Calculated properties

Ti/Ir(111) (single adatom, 1.5% biaxial compression) was studied in r2SCAN+rVV10, where its shortest distance to an Ir atom at the transition state of the lowest-barrier hop equals 2.29 angstrom, its saddle-point height over the outermost atom of the clean surface, lowest-energy hopping path equals 1.87 angstrom, its q_Bader(TS), lowest-barrier hop equals 1.33 e and its absolute Hirshfeld spin moment of the adatom at the saddle point of the easiest hop equals 0.00 μ_B.